[r²SCAN+SOC] SrCu (space group R-3m), -2% strain applied along the [0001] axis: density of states within about 0.2 eV of the Fermi level = 0.538 states/eV per atom, mean Fermi velocity = 5.132 10⁵ m/s, energy relative to the unstrained cell = 1.429 meV/atom, uniaxial stress, positive in tension = -0.704 GPa
[OFR2] BaLaCu2Ge2 (space group P-3m1): density of states within about 0.2 eV of the Fermi level = 0.501 states/eV per atom